At the HSE06 (partly with r2SCAN force constants) + T-matrix and Boltzmann transport level, a nitrogen atom occupying an oxygen lattice site in bixbyite In$_{2}$O$_{3}$ (neutral charge state, 1 unpaired electron, defect concentration 1 × 10²⁰ cm⁻³) (remark: the same calculation in r2SCAN missed its lab check; leaves out scattering by the defect's spin or reorientation) shows a κ$_{L}$ (300 K, boundary MFP 20 nm) of 3.69 W/(m·K), a κ$_{L}$ (300 K, boundary MFP 100 nm) of 6.00 W/(m·K) and a κ$_{L}$ (300 K, boundary MFP 1000 nm) of 9.83 W/(m·K).
At the r2SCAN + T-matrix and Boltzmann transport level, Sn on C's site in 4H-SiC in P63mc (4H polytype, hexagonal (h) C site, charge +2, no free-carrier scattering, 1e20 defects/cm³, averaged over directions) (remark: this method missed its lab check on dopants that give free carriers; rough, as its electronic state depends on the k-points) shows a lattice thermal conductivity at 300 K with defect scattering from the mass difference only of 157 W/(m·K).
At the r2SCAN + T-matrix and Boltzmann transport level, an oxygen atom occupying an antimony lattice site in AlSb (off-centre O configuration, q = -1, n$_{def}$ = 1 × 10^20 cm^-3, phonon–electron scattering omitted) (remark: this method missed its lab check on dopants that give free carriers; the defect's scattering is probably a little low) shows a κ$_{L}$ (300 K, boundary MFP 20 nm) of 3.39 W/(m·K), a κ$_{L}$ (300 K, boundary MFP 100 nm) of 5.43 W/(m·K) and a κ$_{L}$ (300 K, boundary MFP 1000 nm) of 7.25 W/(m·K).
According to PBEsol (partly with r2SCAN force constants) + T-matrix and Boltzmann transport, Sn on P's site in zinc-blende GaP in F-43m (charge -1, no free-carrier scattering, 1e20 defects/cm³) (remark: the same calculation in r2SCAN missed its lab check on dopants that give free carriers; the defect's scattering is probably a little low) has a lattice thermal conductivity at 300 K with defect scattering from force-constant changes only of 59.9 W/(m·K).
At the HSE06 (partly with r2SCAN force constants) + T-matrix and Boltzmann transport level, an oxygen atom occupying a nitrogen lattice site in AlN (off-centre O configuration, q = -1, n$_{def}$ = 1 × 10^20 cm^-3, phonon–electron scattering omitted) (remark: the same calculation in r2SCAN missed its lab check on dopants that give free carriers; the defect's scattering is probably a little low) shows an in-plane (⊥ c) lattice thermal conductivity at 300 K of 112 W/(m·K) and a phonon thermal conductivity parallel to the c-axis at T = 300 K of 121 W/(m·K).
According to PBEsol (partly with r2SCAN force constants) + T-matrix and Boltzmann transport, Se on As's site in zinc-blende GaAs in F-43m (charge +1, no free-carrier scattering) (remark: the same calculation in r2SCAN missed its lab check on dopants that give free carriers; the defect's scattering is probably a little low) has a phonon thermal conductivity at 300 K and a defect density of 1 × 10¹⁷ cm⁻³ of 35.9 W/(m·K), a phononic thermal conductivity at 300 K with 1 × 10¹⁸ defects per cubic centimeter of 35.9 W/(m·K), a phononic thermal conductivity at 300 K with 1 × 10¹⁹ defects per cubic centimetre of 35.5 W/(m·K), a lattice heat conductivity for 1 × 10²⁰ defects per cubic centimetre at 300 K of 32.7 W/(m·K) and a lattice thermal conductivity (LTC) with 1 × 10^21 defects/cm^3 at T = 300 K of 21.8 W/(m·K).
At the PBEsol (partly with r2SCAN force constants) + T-matrix and Boltzmann transport level, a germanium atom occupying an antimony lattice site in GaSb (1E20 defects/cc, defect charge -1, free-carrier scattering off) (remark: the same calculation in r2SCAN missed its lab check on dopants that give free carriers; the host's gap nearly or wholly closes in this functional) shows a lattice thermal conductivity at 300 K with defect scattering from the mass difference only of 26.9 W/(m·K).
At the HSE06 (partly with r2SCAN force constants) + T-matrix and Boltzmann transport level, the O vacancy in monoclinic HfO$_{2}$ in P2$_{1}$/c (O site with CN = 4, charge q = 0, directional average) (remark: the same calculation in r2SCAN missed its lab check; the host's anharmonic force constants fit less well than usual; a lower structure may have been missed; this charge state may not be the stable one) shows a phonon thermal conductivity at 300 K and a defect density of 1 × 10¹⁷ cm⁻³ of 13.1 W/(m·K), a phononic thermal conductivity at 300 K with 1 × 10¹⁸ defects per cubic centimeter of 13.0 W/(m·K), a phononic thermal conductivity at 300 K with 1 × 10¹⁹ defects per cubic centimetre of 13.0 W/(m·K), a lattice heat conductivity for 1 × 10²⁰ defects per cubic centimetre at 300 K of 12.3 W/(m·K) and a lattice thermal conductivity (LTC) with 1 × 10^21 defects/cm^3 at T = 300 K of 9.06 W/(m·K).